Simulation summary

orthorhombic strontium magnesium tin selenide (SrMgSn2Se4) in Cmmm by PET-OMAD-S (machine-learned potential) → V/N 26 Å3/atom
triclinic C2Cl16Si6 in P-1, at 3 GPa by HSE06+D3(BJ) → computed bandgap energy 5.7 eV